Calculated properties

Task: estimate the PET-OMat-S (machine-learned potential) result for orthorhombic VCr3 (Cmcm) (remark: without LO-TO splitting).
Answer: top zone-centre optical mode 338 1/cm

Q: What does PET-OMAD-S (machine-learned potential) give for SbTeSe (C2/m) (remark: without LO-TO splitting)?
A: The top zone-centre optical mode is 205 1/cm.

Task: estimate the DFT (PBEsol) result for tetragonal LaCoPdSb2 (P4/nmm) (remark: without LO-TO splitting).
Answer: top zone-centre optical mode 265 1/cm

Q: What does PET-MAD-S 1.6 (machine-learned potential) give for trigonal HfTi3C2As2 (P3m1) (remark: without LO-TO splitting)?
A: The top zone-centre optical mode is 559 1/cm.